Calculated properties

When CrB-type VB in Cmcm is calculated with DFT (PBEsol), the density of states within about 0.4 eV of the Fermi level is 0.322 states/eV per atom.

We ran DFT (PBEsol) on BaScN3 in Pm-3m, cubic and found that its density of states within about 0.4 eV of the Fermi level is 1.049 states/eV per atom and its highest zone-centre vibration of the computed cell is 566.7 cm⁻¹.